{"compound": "amorphous HfO2 with 6.7 OH groups/nm²", "system": "surface Hf atom (bonded to 6 O, and to O of the adsorbate; 3.2 Å below the adsorbate-free surface's top heavy atom) beside intact adsorbed acetic acid, θ = 0.84 nm⁻²", "method": "r²SCAN on r²SCAN+rVV10 geometries", "remark": "one small patch, and a learned potential made the glass", "ground-state q_Bader(Hf) [e]": 2.65, "Bader charge on Hf in the core-hole state, including the charge of the hole [e]": 2.79}